Simulation summary

| crystal | case | method | remark | result |
|---|---|---|---|---|
| pristine TiN(100) after an uptake of 22.4 F atoms nm⁻² | recoil ejection of F from the surface, outermost F atom with 1 F-Ti bond to the surface, recoil along the outward surface normal, 0.71 nm² cell, 0 K | PBEsol on r2SCAN geometries | not checked against measurements | frozen-atom removal energy (to take neutral F far away with every atom frozen) 5.49 eV |
| net deposition reaction WCl₅ (g) + 9⁄2 SiH₃N(CH₃)₂ (g) -> WSi₂ (s) + 9⁄2 HN(CH₃)₂ (g) + 5⁄2 SiCl₂ (g) + 9⁄2 H₂ (g) | - | optB88-vdW//rev-vdW-DF2 | this method missed its lab check, putting depositions too far uphill | electronic reaction energy 0.87 eV; reaction free energy with each gas at 1 bar (200 °C) -2.63 eV; reaction free energy with each gas at 1 bar (300 °C) -3.35 eV; reaction free energy with each gas at 1 bar (400 °C) -4.07 eV |